First-principles data

compound, space group, case, measured, functional, calculated band gap [eV]
hcp Hf, #194, -, "band gap = 0 eV (hcp, a metal, no gap)", MS2, 0.00
rock-salt ZrC, Fm-3m, at 8 GPa, -, PBE, 0.00